| formula | space group | case | theory | remark | result | lab value |
|---|---|---|---|---|---|---|
| SiGe₂N₄ | I4̄2d, No. 122 | - | DFT (PBEsol) | - | frequency of the highest optical mode at Γ in the computed cell 891.9 1/cm; excess enthalpy over a mechanical mixture of I4̄3d Si₃N₄ and I4̄3d Ge₃N₄ -4.251 meV/atom | - |
| Lu₃TaO₇ (lutetium tantalum oxide) | Cmcm, No. 63 | - | MACE-MPA-0 (machine-learned potential) | - | ΔHf -3.59 eV atom⁻¹ | - |
| Sr-In-Sn compound SrInSn | P6₃/mmc, No. 194 | neutral vacancy on the tin sublattice, 36-atom cell, from the pure elements | DFT (PBEsol) | - | E_f 1.33 eV | - |
| CaMg₂Sb₂ (calcium magnesium antimonide) | P3̄m1, No. 164 | (0001) face, 14.9 Å film | HSE06@PBE | - | ionization potential 4.20 eV | - |
| Al-Cu compound AlCu | P4/mmm, No. 123 | - | DFT (PBE) | - | cell parameter a 2.825 Å; length of lattice vector c 3.392 Å | - |
| ordered GaP₀.₂As₀.₈ | R3m, No. 160 | (112̄0) face, 4.0 Å film | revTPSS | doubtful: it includes the strain energy of another functional's geometry | γ_surf 0.49 J/m^2 | - |
| Ta₃CN₂ | R32, No. 155 | molybdenum-on-tantalum substitution, 1 in 12 | DFT-LDA | - | density of states within about 0.4 eV of the Fermi energy 0.385 states/eV per atom | - |
| zinc-blende GaAs | F-43m | (110) surface, 8.0 Å film | PBEsol+D3(BJ) | doubtful: it includes the strain energy of another functional's geometry | γ_surf 0.95 J/m^2 | surface energy 0.76 J/m² ((110) face, fracture surface energy) |
| Zn₄Cd₄Se₃Te₅ | Pm, No. 6 | - | GLLB-SC | - | direction-averaged hole mass mh (harmonic mean) 0.232 mₑ | - |
| YScB₄ (yttrium scandium boride) | Immm, No. 71 | - | revPBE | - | density of states within about 0.4 eV of the Fermi energy 0.312 states/eV per atom | - |
| 3C-aluminum nitride | - | neutral hydrogen in an interstitial position, 54-atom cell | r²SCAN+rVV10 | doubtful | cell spin magnetic moment 0.333 μ_B; largest atomic spin magnetic moment 0.001 μ_B | - |
| Mg₂Pb₃SnS₆ (magnesium lead tin sulfide) | P3m1, No. 156 | neutral vacancy on the magnesium sublattice (site 1 of 2), 36-atom cell | DFT (PBE) | - | average outward movement of the atoms coordinating the defect site 0.215 Å; maximum host-atom displacement 0.364 Å | - |
| Si₃CGe₂ | P3m1, No. 156 | neutral vacancy on the carbon sublattice (4-fold site), 36-atom cell | DFT (PBE) | - | calculated ε(lowest unoccupied) − ε(highest occupied) 0.000 eV | - |
| Zn₂Cd₂SeS₃ | Fmm2, No. 42 | - | PET-OMat-S (machine-learned potential) | - | compression modulus 57 GPa | - |
| PtPdSi₂ (platinum palladium silicide) | Pmc2₁, No. 26 | (010) face, 12.0 Å film | DFT (PBEsol) | - | vacuum work function 4.82 eV | - |
| tetragonal tungsten(VI) oxide | P4/ncc, No. 130 | nitrogen-on-oxygen substitution (next to 1 W), 4.17% N | DFT (PBE) | doubtful: the cells may differ in a second way, such as a distortion that only some of them made, so their differences needn't come from the stated change | largest atomic spin magnetic moment 0.456 μ_B | - |
| α-quartz germania | - | (0001) face, 9.5 Å film | DFT (PBEsol) | - | γ_surf 0.65 J/m^2 | - |
| ordered Hf₀.₆Zr₀.₄N | C2/m, No. 12 | - | DFT (PBE) | - | cell volume per atom 11.9 A^3/atom | - |
| NaPd₃O₄ (sodium palladium oxide) | Pm3̄n, No. 223 | hafnium-on-sodium substitution, 1 in 4 | RPBE | - | density of states within about 0.4 eV of the Fermi energy 0.251 states/eV per atom | - |
| ZrHfSeS₃O₂ | - | ultrathin sheet, under -2% of biaxial strain in its plane | HSE06 hybrid DFT | doubtful | electron affinity 3.64 eV | - |
| ordered Cd₀.₅Hg₀.₅Te | R3m, No. 160 | (112̄0) face, 9.4 Å film | DFT (PBE) | - | ionization potential 5.15 eV | - |
| TiVW₂N₂ (titanium vanadium tungsten nitride) | Imm2, No. 44 | (100) face, 8.4 Å film | DFT (PBE) | - | γ_surf 1.91 J/m^2 | - |
| scheelite-type barium tungstate | - | (001) face, 6.5 Å film | optB88-vdW | - | ionization potential 6.71 eV | - |
| AlGaIn₂Se₃S₃ | P1, No. 1 | - | r2SCAN meta-GGA | - | cell volume per atom 21.7 A^3/atom | - |